## indium gallium sulfide (In$_3$GaS$_6$) (R3)
HSE06@PBE results
theoretical lowest direct bandgap: 1.221 eV

## Sn$_2$CO$_6$ (C222)
HSE06@PBE results
theoretical lowest direct bandgap: 3.573 eV

## scandium copper indium oxide (ScCu$_2$InO$_4$) (C2/m)
HSE results
theoretical lowest direct bandgap: 2.725 eV

## lithium tantalum niobium sulfide (Li$_2$TaNbS$_6$) (R$\bar{3}$)
r²SCAN results
remark: doubtful: the gap is so narrow that the bands may be crossed or inverted
theoretical lowest direct bandgap: 0.135 eV

## Ca$_3$F$_2$Br$_4$ (I4/mmm)
GGA-PBEsol results
theoretical lowest direct bandgap: 4.066 eV

## cesium gold copper chloride (CsAuCuCl$_3$) (Ama2)
HSE06+D3(BJ) results
theoretical lowest direct bandgap: 2.400 eV

## tetragonal lead titanium oxide (P4mm), +1.6% axial strain in the [001] direction
GW (G₀W₀@PBE) results
theoretical lowest direct bandgap: 4.352 eV

## zinc blende aluminum arsenide, -2% axial strain in the [111] direction
HSE06@PBE results
theoretical lowest direct bandgap: 2.487 eV
experimental value: unstrained AlAs (zincblende, F-43m): smallest direct gap = 3.03 eV (300 K, excitonic gap, high impurity content, photoluminescence)

## lithium tin carbide (Li$_3$SnC$_2$) (Imm2)
HSE results
theoretical lowest direct bandgap: 1.363 eV

## indium gallium aluminum nitride (InGaAlN$_3$) (P3m1), +1.2% axial strain in the [11$\bar{2}$0] direction
HSE06@PBE results
theoretical lowest direct bandgap: 1.842 eV

## CaCu2ZrS4 (Pc), +2.4% biaxial strain in the (100) plane
GGA-PBEsol results
theoretical lowest direct bandgap: 0.830 eV

## Cs2Ba2Cl3I3 (Pmmm)
HSE06@PBE results
theoretical lowest direct bandgap: 4.694 eV

## Al$_2$PAs (P3m1), biaxial ε$_∥$ = +2%, (0001) plane
PBE+D3(BJ) results
theoretical lowest direct bandgap: 1.961 eV

## Cd$_4$Si$_3$GeN$_8$ (P1), in the Zn$_4$Si$_3$GeN$_8$ lattice
PBE0@PBE results
theoretical lowest direct bandgap: 4.530 eV

## KC (Immm)
B3LYP results
theoretical lowest direct bandgap: 4.963 eV

## zinc lutetium oxide (ZnLu$_2$O$_4$) (I4/mmm)
PBE+D3 results
theoretical lowest direct bandgap: 3.058 eV